Simulation summary

detailed balance with unit sticking on optB88-vdW//rev-vdW-DF2 gives AlHI2 adsorbed on Al-terminated D023-ZrAl3(110) (remark: the same calculation in rev-vdW-DF2 missed its lab check on binding energies) a log10 of the desorption rate constant in s⁻¹ (200 °C) of -8.5, a log10 of the desorption rate constant in s⁻¹ (300 °C) of -4.0 and a log10 of the desorption rate constant in s⁻¹ (400 °C) of -0.9.
detailed balance with unit sticking on rev-vdW-DF2 gives CH2CF2 adsorbed on Ir(100) (remark: this method missed its lab check on binding energies) a log10 of the desorption rate constant in s⁻¹ (200 °C) of 0.0, a log10 of the desorption rate constant in s⁻¹ (300 °C) of 3.0 and a log10 of the desorption rate constant in s⁻¹ (400 °C) of 5.0.
detailed balance with unit sticking on rev-vdW-DF2 gives adsorbed Al(C2H5)3 on θ-CuAl2(101) with mixed Al/Cu termination (remark: this method missed its lab check on binding energies; some starts fell apart, so it may be short-lived) a log10 of the desorption rate constant in s⁻¹ (200 °C) of 6.1, a log10 of the desorption rate constant in s⁻¹ (300 °C) of 8.1 and a log10 of the desorption rate constant in s⁻¹ (400 °C) of 9.5.
detailed balance with unit sticking on RPBE//rev-vdW-DF2 predicts that H2O on Al/Cu-terminated η2-CuAl(001) (axis setting b < c < a) (remark: the same calculation in rev-vdW-DF2 missed its lab check on binding energies) has a log10 of the desorption rate constant in s⁻¹ (200 °C) of 11.8, a log10 of the desorption rate constant in s⁻¹ (300 °C) of 12.4 and a log10 of the desorption rate constant in s⁻¹ (400 °C) of 12.8.